Simulation summary

We ran harmonic transition-state theory on r2SCAN+rVV10//rev-vdW-DF2 on the reaction HCOOH* → CHOH* + O* on Ru(10-15) precovered with 8.9 O per nm² (1.35 nm² cell) (remark: the same calculation in rev-vdW-DF2 missed its lab check on clean surfaces' barriers; the layer rearranges into a higher form than its reference, and a lower one may exist; the barrier may be too high, as the path starts above the reactants' lowest state; the search may have missed a lower arrangement of the layer) and found that its log10 of the site-normalized backward rate constant in s⁻¹ at unit coverages, 300 °C is 4.0.